DFT results

[r2SCAN-D4//PBE0-D3(BJ)] gas-phase reaction SbH2(OtBu) → SbH + tBuOH (remark: not checked against measurements; the products need a change of spin): ΔH‡_298K for a single step = 177.1 kJ/mol
[ωB97M-V//ωB97X-D3(BJ)] gas-phase reaction Hf(MeCp)2(CH3)2 + cyclo[OSiH2OSiH2] → Hf(OSiH2OSiH2CH3)(MeCp)2(CH3), second reactant: a molecular model of a siloxane ring of two Si; surface modeled: silica (remark: not checked against measurements): enthalpic barrier at 298 K from infinitely separated reactants along the singlet reaction path = 1.0 kJ/mol